According to DFT-PBEsol, carbon-site aluminum (site 1 of 3) in C3GeSi6 (Cm, no. 8) (substituted fraction x = 1/9) has a near-Fermi-level density of states (DOS, window half-width ≈ 0.4 eV) of 0.162 states/eV per atom.

According to DFT-r2SCAN, the (0001) surface of Bi2O3 (R-3c) (9.2 Å film) (remark: doubtful: it includes the strain energy of another functional's geometry) has a surface energy per unit area of 0.34 J m-2.

According to DFT-PBEsol, boron-site carbon (site 1 of 4) in lutetium ruthenium boride (LuRuB4) (Pbam, no. 55) (with 6.25% carbon) has a near-Fermi-level density of states (DOS, window half-width ≈ 0.4 eV) of 0.237 states/eV per atom.

According to PW91, the (10-10) surface plane of magnesium scandium platinum silicide (MgScPtSi) (P6_3mc, no. 186) (7.5 Å thick) (remark: doubtful: it includes the strain energy of another functional's geometry) has a surface energy per unit area of 1.45 J m-2.

Experiment gives MnFe2O4 (Fd-3m) a saturation moment per atom of 0.714 μB (spinel). According to PBE+U, spinel MnFe2O4 (remark: not the ground state) has a net magnetization of 2.12 μB per atom.

At the GFN1-xTB (tight binding) level, In4Al3GaP6As2 (Pm, no. 6) shows an ω_max(Γ) of the simulation cell of 385.9 cm-1 and an E_mix (ref. In2Ga2P3As and In2Al2P3As, both R3m) of -15.25 meV atom⁻¹.

At the DFT (LDA) level, Ga4PAs2Sb (Pmm2) (remark: doubtful: the gap is so narrow that the bands may be inverted) shows a CBM effective mass of 0.03 m_e.

At the DFT (LDA) level, the (100) surface of FeCoSi2 (P21) (4.4 Å film) (remark: doubtful: it includes the strain energy of another functional's geometry) shows a surface energy per unit area of 2.81 J m-2.